breakup of the free negative ion CF₃NO⁻ into CF₃N⁻ and O fragments, parent molecule: trifluoronitrosomethane by ωB97M-V//ωB97X-D3(BJ) (remark: not checked against measurements) → dissociation energy at 0 K 4.44 eV
β-Si₃N₄(0001) (6.0 NH₂/nm², 6.0 NH/nm²), S atom (bonded to N and Si of the surface; accepting an H bond from N) of reacted atomic S (turned into H2NS (with NH2 from the slab, on Si)), surface concentration Γ = 0.67 nm⁻² by HSE06 ΔSCF on r2SCAN+rVV10 geometries (remark: not checked against measurements; other products may be lower) → core-level S 2p3/2 binding-energy shift (relative to S bonded to 2 H in gaseous H2S) -3.36 eV
wurtzite AlN with Zn on 16.7% of the cation sites and Zr on 16.7% of the cation sites, (0001) film at +2% biaxial strain, one quasi-random Al32Zn8Zr8N48 cell by LDA (remark: the same calculation in r2SCAN+rVV10 missed its lab check) → electromechanical coupling kt² 22.2 %
gaseous ZnEtI, name: ethyliodozinc by binary-encounter-Bethe (BEB) theory on Hartree-Fock orbitals with an ωB97M-V threshold (remark: not checked against measurements) → peak total electron-impact ionization cross section 13.6 Å², electron energy at the peak of the ionization cross section 64 eV